DFT results

1. Co2Ge2La2N(010) surface (C2/m, #12), slab thickness = 3.9 Å: SevenNet-0 (machine-learned potential) surface energy γ 0.99 J m⁻²
2. USn3 (P4/mmm), neutral Sn vacancy (site 1 of 2), 32-atom cell, U-rich: PBEsol E_form 1.20 eV
3. AuSr4Zn3 (Pmm2, #25), neutral Xe at an interstitial site, periodic cell with 32 atoms: HSE12s density of states within about 0.4 eV of the Fermi energy 0.661 states/eV per atom
4. Cu3Au-type Ir3V, Pt-on-vanadium substitution, 1 in every 8 substituted: r²SCAN substitution energy E_sub 2.70 eV
5. AlMoN2Ta2 (P21/m, #11): r²SCAN cell parameter a 5.949 Å, b lattice parameter 3.103 Å, lattice constant c 7.958 Å
6. ScAlO3 perovskite (Pnma), Te substituting for Al, 1 in 8: HSE06 cell parameter a 5.255 Å, b lattice parameter 7.618 Å, lattice constant c 4.924 Å, mean distance between the dopant and its 6 nearest neighbours 2.199 Å, change in cell volume per atom 6.498 %
7. Pt2ZnSi2 (C2/m), Ge substituting for Si, 12.5% Ge: r2SCAN+SOC density of states within about 0.4 eV of the Fermi energy 0.257 states/eV per atom
8. CrHf6PbSn (P-6, #174): PET-OMat-S (machine-learned potential) cell volume per atom 21.5 Å^3/atom